Simulation summary

formula & space group & system & functional & electronic DOS in a window of about ±0.4 eV centered on the Fermi energy [states/eV per atom] & average in-plane stress (σ$_{xx}$ + σ$_{yy}$)/2 (tensile > 0) [GPa] \\
\hline
Ni2Si & Pnma & -1.5% biaxial strain in the (100) plane & hybrid DFT (HSE06) & 0.248 & -3.837 \\